First-principles data

At the ωB97M-V//PBE0-D3(BJ) level, the gas-phase reaction MoO2Cl2(NHMe2) → MoO2Cl2 + HNMe2 (remark: this method missed its lab check) shows a bond dissociation enthalpy at 298 K of 90.5 kJ/mol, a Gibbs energy of reaction at 298 K and 1 bar of 39 kJ/mol, a Gibbs energy of reaction at 500 K and 1 bar of 3 kJ/mol and a Gibbs energy of reaction at 700 K and 1 bar of -32 kJ/mol.

At the ωB97M-V//PBE0-D3(BJ) level, the gas-phase reaction ScCl2(OSiMe3) → ScCl2 + OSiMe3 (remark: not checked against measurements; unsure, as CCSD(T) disagrees) shows a bond dissociation enthalpy at 298 K of 550.0 kJ/mol, a Gibbs energy of reaction at 298 K and 1 bar of 500 kJ/mol, a Gibbs energy of reaction at 500 K and 1 bar of 464 kJ/mol and a Gibbs energy of reaction at 700 K and 1 bar of 427 kJ/mol.